Calculated properties

- PbCaFeTaO<sub>6</sub> (space group F-43m): LDA+U net magnetic moment 0.5 μB/atom
- KTlCoO<sub>2</sub> (potassium thallium cobalt oxide) (space group C2/c): PBE+U net magnetic moment 0.0 μB/atom